* VW₂Si₄Ge₂ in Cm: MACE-MPA-0 (machine-learned potential) bulk elastic modulus 213 GPa
* Li₂AuAlAs₂ in R3m: MACE-MPA-0 (machine-learned potential) bulk elastic modulus 56 GPa
* TiNbRu₂ in P4/mmm: DFT (PBEsol) bulk elastic modulus 246 GPa
* Mg₆SiGe₂ in Immm: DFT (PBE) bulk elastic modulus 52 GPa
* ordered Al₀.₅In₀.₃Ga₀.₂As in Pm: PET-OMAD-S+D3(BJ) (machine-learned potential) bulk elastic modulus 67 GPa
* PtPdGeSi in Pmc21: MACE-MPA-0 (machine-learned potential) bulk elastic modulus 144 GPa
* TaSiC2 in P3m1: SevenNet-0 (machine-learned potential) bulk elastic modulus 186 GPa
* ordered Hf₀.₅Zr₀.₅N in P-6m2: PET-MAD-S 1.6 (machine-learned potential) bulk elastic modulus 224 GPa
* ordered Sn₀.₂₅Ge₀.₇₅ in Fmm2: PET-OMAD-S (machine-learned potential) bulk elastic modulus 51 GPa
* PbSi3C2Ge2 in Pm: PET-MAD-S 1.6 (machine-learned potential) (remark: doubtful: it relaxed to a cell whose proportions differ from the given one's by over 8%) bulk elastic modulus 90 GPa
* AgLiSe in F-43m: DFT (PBE) bulk elastic modulus 46 GPa
* La₃Al₂GaO₉ in P-3m1: SevenNet-l3i5 (machine-learned potential) bulk elastic modulus 189 GPa
* Hf2TiS3Se3 in P3m1: PBE+D3(BJ) bulk elastic modulus 39 GPa
* ordered Al₀.₅Ga₀.₅As₀.₅Sb₀.₅ in Pm: PET-OMat-S (machine-learned potential) bulk elastic modulus 53 GPa
* Fe3Co2Pd in Cmmm: MACE-MPA-0 (machine-learned potential) (remark: doubtful: it relaxed to a cell whose proportions differ from the given one's by over 8%) bulk elastic modulus 193 GPa
* BiSbTe3 in Cm: PET-MAD-S 1.6+D3(BJ) (machine-learned potential) bulk elastic modulus 28 GPa
* ordered Sc₀.₆₂₅In₀.₃₇₅N in Cmm2: PET-MAD-S 1.6+D3(BJ) (machine-learned potential) bulk elastic modulus 201 GPa
* Hf₂O₂STe in P2₁: MACE-MPA-0 (machine-learned potential) bulk elastic modulus 114 GPa
* ordered Ge₀.₅Si₀.₅O₂ in P2₁: SevenNet-0 (machine-learned potential) bulk elastic modulus 14 GPa
* CoCu in P-6m2: EAM (force field) bulk elastic modulus 141 GPa
* Li₃TlTe₂Se in P4/mmm: DFT (PBEsol) bulk elastic modulus 33 GPa
* MgSnGeSiN4 in P1: SevenNet-0 (machine-learned potential) bulk elastic modulus 107 GPa
* Cu in Fm-3m: r2SCAN meta-GGA bulk elastic modulus 163 GPa [experimental value: bulk modulus 142 GPa (isothermal)]
* RuCuAl2 in Cmme: MACE-MPA-0 (machine-learned potential) bulk elastic modulus 162 GPa
* ordered HgS₀.₁₂₅Se₀.₁₂₅Te₀.₇₅ in Pmm2: Stillinger-Weber (force field) bulk elastic modulus 45 GPa
* Zn2CdF2Br4 in I4/mmm: DFT (PBEsol) bulk elastic modulus 38 GPa
* Ta2WMo2 in Fmmm: PET-OMat-S (machine-learned potential) bulk elastic modulus 233 GPa
* BiSbSeTe₂ in R3m: PBE+D3(BJ) bulk elastic modulus 39 GPa
* Cd4Zn2TeS5 in C2: Stillinger-Weber (force field) bulk elastic modulus 66 GPa
* ordered Mg₀.₂₅Zn₀.₇₅S₀.₇₅Te₀.₂₅ in Amm2: DFT (PBE) bulk elastic modulus 57 GPa
* ordered Cs₀.₂₅K₀.₇₅HgSb in P2/m: SevenNet-0+D3(BJ) (machine-learned potential) bulk elastic modulus 21 GPa
* MnNbO₄ in I-4m2: PET-OMat-S (machine-learned potential) (remark: doubtful: it relaxed to a cell whose proportions differ from the given one's by over 8%) bulk elastic modulus 153 GPa